First-principles data

Within r²SCAN, oxygen at an interstitial site in monoclinic ordered NiGe₀.₅Si₀.₅ [P2₁/m] (remark: sensitive to the k-mesh, with the framework broken) is found to have a binding energy of a single interstitial O atom of 0.26 eV.
Oxygen at an interstitial site in monoclinic Hg₂CdTe₃ [Cc] was studied in r2SCAN+rVV10, where its binding energy of a single interstitial O atom equals 0.30 eV, its volume occupied by a single inserted O atom equals 7.4 Å3 and its difference in total cell magnetic moment (with minus without one interstitial O atom) equals 0.00 μ_B.
Within GGA-PBEsol, oxygen at an interstitial site in cubic titanium trialuminide is found to have a binding energy of a single interstitial O atom of 2.82 eV, a volume occupied by a single inserted O atom of 12.0 Å3 and a difference in total cell magnetic moment (with minus without one interstitial O atom) of 0.00 μ_B.
Oxygen at an interstitial site in orthorhombic Ti₃Ta₂MoB₄ [Amm2] was studied in r²SCAN, where its binding energy of a single interstitial O atom equals 3.42 eV, its volume occupied by a single inserted O atom equals 5.8 Å3 and its difference in total cell magnetic moment (with minus without one interstitial O atom) equals 0.00 μ_B.
Within r²SCAN, oxygen at an interstitial site in tetragonal Hf₄CN [I4₁md] is found to have a binding energy of a single interstitial O atom of 4.83 eV, a volume occupied by a single inserted O atom of -0.5 Å3 and a difference in total cell magnetic moment (with minus without one interstitial O atom) of 0.00 μ_B.
Within r²SCAN, interstitial O in YTiNi [P4/nmm] is found to have a binding energy of a single interstitial O atom of 4.93 eV, a volume occupied by a single inserted O atom of 3.2 Å3 and a difference in total cell magnetic moment (with minus without one interstitial O atom) of 0.00 μ_B.
Within r²SCAN, interstitial O in Hf3Sn [I4/mmm] is found to have a binding energy of a single interstitial O atom of 5.00 eV, a volume occupied by a single inserted O atom of 4.5 Å3 and a difference in total cell magnetic moment (with minus without one interstitial O atom) of 0.00 μ_B.
Within r²SCAN, oxygen at an interstitial site in monoclinic Ti₂V₂C₃ [C2/m] is found to have a binding energy of a single interstitial O atom of 3.72 eV, a volume occupied by a single inserted O atom of 0.9 Å3 and a difference in total cell magnetic moment (with minus without one interstitial O atom) of 0.00 μ_B.
Oxygen at an interstitial site in hexagonal Hf₅GaSn₃ [P6₃/mcm] was studied in r²SCAN, where its binding energy of a single interstitial O atom equals 2.79 eV, its volume occupied by a single inserted O atom equals 12.3 Å3 and its difference in total cell magnetic moment (with minus without one interstitial O atom) equals 0.00 μ_B.
Within r²SCAN, interstitial O in Co14Ni [P42/mnm] (remark: with a doubt in its output) is found to have a binding energy of a single interstitial O atom of 0.36 eV.
Within r2SCAN+rVV10, oxygen at an interstitial site in tetragonal MgCdZn₂Se₄ [I-42m] is found to have a binding energy of a single interstitial O atom of 0.45 eV, a volume occupied by a single inserted O atom of 7.9 Å3 and a difference in total cell magnetic moment (with minus without one interstitial O atom) of 0.00 μ_B.
Oxygen at an interstitial site in tetragonal GdZrCu₄Si₄ [P4/mmm] was studied in r²SCAN, where its binding energy of a single interstitial O atom equals 1.81 eV, its volume occupied by a single inserted O atom equals 8.8 Å3 and its difference in total cell magnetic moment (with minus without one interstitial O atom) equals 0.00 μ_B.
Oxygen at an interstitial site in hexagonal MoRu₇ [P-6m2] was studied in MS2, where its binding energy of a single interstitial O atom equals -0.74 eV, its volume occupied by a single inserted O atom equals 10.8 Å3 and its difference in total cell magnetic moment (with minus without one interstitial O atom) equals 0.00 μ_B.
Oxygen at an interstitial site in orthorhombic Pd₆Al₅ [Immm] was studied in revTPSS, where its binding energy of a single interstitial O atom equals 3.19 eV, its volume occupied by a single inserted O atom equals 3.1 Å3 and its difference in total cell magnetic moment (with minus without one interstitial O atom) equals 0.00 μ_B.
Within r²SCAN, the oxygen self-interstitial in orthorhombic BiInO₄ [Cmmm] is found to have a binding energy of a single interstitial O atom of -1.67 eV, a volume occupied by a single inserted O atom of 7.8 Å3 and a difference in total cell magnetic moment (with minus without one interstitial O atom) of 0.00 μ_B.
Within r²SCAN, oxygen at an interstitial site in tetragonal Sr₂CuAl₇ [P-4m2] is found to have a binding energy of a single interstitial O atom of 4.36 eV, a volume occupied by a single inserted O atom of 8.3 Å3 and a difference in total cell magnetic moment (with minus without one interstitial O atom) of 0.00 μ_B.
Within r2SCAN+U, the oxygen self-interstitial in tetragonal Ni₃₄Mn₃O₄₀ [I4/mmm] is found to have a binding energy of a single interstitial O atom of -1.87 eV, a volume occupied by a single inserted O atom of 10.0 Å3, a difference in total cell magnetic moment (with minus without one interstitial O atom) of 0.00 μ_B and a magnitude of the relaxation volume of a single O interstitial of 10.05 Å3.
Within GGA-PBEsol, interstitial O in Hf2GeN [P63/mmc] is found to have a binding energy of a single interstitial O atom of 2.58 eV, a volume occupied by a single inserted O atom of 6.2 Å3 and a difference in total cell magnetic moment (with minus without one interstitial O atom) of 0.00 μ_B.
Oxygen at an interstitial site in tetragonal Zr₃Cu₄Ge₆ [I4/mmm] was studied in r²SCAN, where its binding energy of a single interstitial O atom equals 1.34 eV, its volume occupied by a single inserted O atom equals 13.2 Å3 and its difference in total cell magnetic moment (with minus without one interstitial O atom) equals 0.00 μ_B.
Within r²SCAN, oxygen at an interstitial site in tetragonal TaNb₄C₄ [I4/m] is found to have a binding energy of a single interstitial O atom of 2.78 eV, a volume occupied by a single inserted O atom of 1.9 Å3 and a difference in total cell magnetic moment (with minus without one interstitial O atom) of 0.00 μ_B.
Within r²SCAN, oxygen at an interstitial site in monoclinic Zr₈C₃N₂ [C2/m] is found to have a binding energy of a single interstitial O atom of 6.03 eV, a volume occupied by a single inserted O atom of -3.8 Å3 and a difference in total cell magnetic moment (with minus without one interstitial O atom) of 0.00 μ_B.
Oxygen at an interstitial site in hexagonal molybdenum dinitride [P-6m2] was studied in r²SCAN, where its binding energy of a single interstitial O atom equals -3.91 eV, its volume occupied by a single inserted O atom equals 11.9 Å3 and its difference in total cell magnetic moment (with minus without one interstitial O atom) equals 0.00 μ_B.
Within r²SCAN, oxygen at an interstitial site in rhombohedral Mn₃CoSi₄ [R3] is found to have a binding energy of a single interstitial O atom of 0.20 eV, a volume occupied by a single inserted O atom of 11.2 Å3 and a difference in total cell magnetic moment (with minus without one interstitial O atom) of -0.09 μ_B.
The oxygen self-interstitial in rhombohedral La₃Mn₂Sb₃O₁₄ [R-3m] was studied in r2SCAN+U, where its binding energy of a single interstitial O atom equals -0.58 eV, its volume occupied by a single inserted O atom equals -3.3 Å3, its difference in total cell magnetic moment (with minus without one interstitial O atom) equals 0.00 μ_B and its magnitude of the relaxation volume of a single O interstitial equals 3.34 Å3.
Within r²SCAN, oxygen at an interstitial site in rhombohedral Hf₄CN₃ [R-3m] is found to have a binding energy of a single interstitial O atom of 1.13 eV, a volume occupied by a single inserted O atom of 12.1 Å3 and a difference in total cell magnetic moment (with minus without one interstitial O atom) of 0.00 μ_B.
Oxygen at an interstitial site in orthorhombic RuSi₂ [Cmce] was studied in r²SCAN, where its binding energy of a single interstitial O atom equals 1.08 eV, its volume occupied by a single inserted O atom equals 11.2 Å3 and its difference in total cell magnetic moment (with minus without one interstitial O atom) equals 0.00 μ_B.
Within r²SCAN, oxygen at an interstitial site in orthorhombic Zr₄AlN₂ [Cmcm] is found to have a binding energy of a single interstitial O atom of 4.06 eV, a volume occupied by a single inserted O atom of 1.4 Å3 and a difference in total cell magnetic moment (with minus without one interstitial O atom) of 0.00 μ_B.
Oxygen at an interstitial site in tetragonal Y₄HfN₅ [I4/m] was studied in r²SCAN, where its binding energy of a single interstitial O atom equals 2.13 eV, its volume occupied by a single inserted O atom equals 17.3 Å3 and its difference in total cell magnetic moment (with minus without one interstitial O atom) equals 0.00 μ_B.
Within LDA, interstitial O in Ta4Nb2C5 [C2/m] is found to have a binding energy of a single interstitial O atom of 3.08 eV, a volume occupied by a single inserted O atom of 2.3 Å3 and a difference in total cell magnetic moment (with minus without one interstitial O atom) of 0.00 μ_B.
Within r²SCAN, interstitial O in Zr2Si [I4/mcm] is found to have a binding energy of a single interstitial O atom of 4.36 eV, a volume occupied by a single inserted O atom of 8.5 Å3 and a difference in total cell magnetic moment (with minus without one interstitial O atom) of 0.00 μ_B.
The oxygen self-interstitial in hexagonal terbium manganite was studied in r²SCAN (remark: 4f moments left out), where its binding energy of a single interstitial O atom equals 0.53 eV, its volume occupied by a single inserted O atom equals 2.7 Å3 and its difference in total cell magnetic moment (with minus without one interstitial O atom) equals -2 μ_B.
Oxygen at an interstitial site in tetragonal BiIn₃Te₂ [I4/mmm] was studied in r2SCAN+rVV10, where its binding energy of a single interstitial O atom equals 1.49 eV, its volume occupied by a single inserted O atom equals 10.7 Å3 and its difference in total cell magnetic moment (with minus without one interstitial O atom) equals 0.00 μ_B.